Simulation summary

Task: estimate the DFT (LDA) result for rutile-phase TiO$_2$ containing 1 Sr and 2 Ta in place of Ti atoms per 8 formula units (lowest arrangement found, stress-free, space group Cm, the ideal rutile cell's axes a ≤ b, single domain at 0 K and fixed strain) (remark: the same calculation in r2SCAN+rVV10 missed its lab check; the cell is polar, so this may be a frozen ferroelectric's response; undoped rutile TiO2 comes out much too soft).
Answer: effective k value along c over ±1 MV/cm 45.1, dielectric polarization induced by a c-axis bias of 1 MV/cm of the stiffer polarity 3.84 μC cm⁻², stored energy density at 1 MV/cm along c (stiffer field polarity) 1.90 J/cm³, induced polarization P$_{ind}$ at E = 1 MV/cm (along c, softer polarity) 3.97 μC cm⁻² and U$_{stored}$ (E = 1 MV/cm, E ∥ c, softer polarity) 1.99 J/cm³